DFT results

Q: What does r²SCAN+rVV10 give for a 2-atom Ti cluster on α-cristobalite SiO2(101) with 4.9 single silanols per nm² (unreacted with the surface) (remark: this method missed its lab check; may include a change of the surface itself; an atom lies within the surface; rests on an intact structure that is metastable against reacting with the surface; the flat form isn't level)?
A: The energy of the heaped or upright form less the flat-lying form is 1.43 eV.

Task: estimate the scalar-relativistic r²SCAN result for a neutral H atom interacting with a neutral Te atom in vacuum (lowest-energy state found, separate α and β spatial orbitals).
Answer: twice the total spin projection (2S_z) at 0.05 Å 1, twice the total spin projection (2S_z) at 0.07 Å 1, twice the total spin projection (2S_z) at 0.1 Å 1, twice the total spin projection (2S_z) at 0.125 Å 1, twice the total spin projection (2S_z) at 0.15 Å 1 and twice the total spin projection (2S_z) at 0.2 Å 1

Task: estimate the rev-vdW-DF2 result for Ta(N(CH3)2)2(NH) adsorbed on N-terminated ε-TaN(10-11).
Answer: net Bader charge of the adsorbate -0.40 e, work function shift on adsorption at 1 adsorbate per 1.12 nm² -1.16 eV and largest harmonic frequency of the adsorbed species 3307 1/cm

Q: What does r²SCAN-D4//PBE0-D3(BJ) give for the gas-phase reaction Si(OH) → Si + OH (remark: not checked against measurements)?
A: The bond dissociation enthalpy, ΔH_298 is 485.4 kJ mol⁻¹.